First-principles data

r²SCAN run on Ba2CaSeO6(111) (space group Fm-3m, #225), terminated by a half-occupied layer of Ca, with Ba beneath finished: surface energy = 1.2 J/m²
HSE06 run on monoclinic Ba2MgSi2O7, Al substitutional on Si (remark: further charges may be stable) finished: transition level above valence band (+1/0) = 0.74 eV, transition level below conduction band (+1/0) = 5.51 eV, transition level above valence band (0/-1) = 1.11 eV, transition level below conduction band (0/-1) = 5.14 eV
HSE06 run on NbS2F2 (space group P-1), (10-2) surface, ending in half a plane of S over half a plane of S and F, from the bulk band edges finished: electron affinity = 3.6 eV
r²SCAN run on Zn1.25Mg0.75PN3 (space group Cmc2_1, #36), random alloy finished: volume = 11 Å³ per atom
HSE06 run on Ag4P2S7(11-1) (space group C2/c, #15), Ag-terminated, with S beneath, from the bulk band edges finished: electron affinity = 3.1 eV
r²SCAN run on scheelite-type YVO4(001), terminated by 2 O, with YV beneath finished: surface energy = 0.8 J/m²
RPA+ on HSE06's orbitals run on orthorhombic Si2N2O, Co hopping between interstitial positions, 1+ charge state, unpaired electrons: 2 (remark: this method missed its lab check) finished: migration barrier (along [0 0 1]) = 0.35 eV
r²SCAN run on alpha-Bi2O3 (space group P21/c), (11-1) surface, ending in O over Bi, Bi, O and BiO2 finished: outer atoms move out from slab middle (O) = -0.20 Å
HSE06 run on HgCd2Se3 (space group Cc), interstitial H finished: transition level above valence band (+1/0) = 0.94 eV, transition level below conduction band (+1/0) = 0.00 eV
r2SCAN+rVV10 with HSE06 band edges run on NbS3-I, As substitutional on S, on the 2i (0.04, 0.13, 0.84) site finished: unpaired electrons (charge +1) = 0.00, unpaired electrons (charge 0) = 1, unpaired electrons (charge -1) = 0.00
r2SCAN+rVV10 with HSE06 band edges run on 1T-PtS2 (space group P-3m1), Eu on Pt's site finished: unpaired electrons (charge 0) = 5, unpaired electrons (charge -1) = 6
r²SCAN run on chalcopyrite AgAlSe2(102), Se-terminated, with Ag2Al2Se2 beneath finished: calculated gap at face = 1.41 eV